First-principles data

ωB97X-D3(BJ) predicts that an intermediate in the gas-phase formation of IrHF$_{5}$ and SiF(CH$_{3}$)$_{3}$ from IrF$_{6}$ and SiH(CH$_{3}$)$_{3}$ via ligand exchange (quartet, whose only reacting bonds are the old Ir-F and the new Si-F) has a Si-F distance (bond that the reaction forms) of 1.73 Å and a Si-F Mayer bond order (bond that the reaction forms) of 0.68.
ωB97X-D3(BJ) predicts that the product adduct of MoO(CH$_{3}$)F$_{3}$ and SiF(OSiH$_{3}$)$_{3}$ resulting from the gas-phase reaction between MoOF$_{4}$ and Si(CH$_{3}$)(OSiH$_{3}$)$_{3}$ (singlet; second reactant: a molecular model of a methyl; surface modeled: a low-k organosilicate) has a Si-F distance (bond that the reaction forms) of 1.62 Å and a Si-F Mayer bond order (bond that the reaction forms) of 0.96.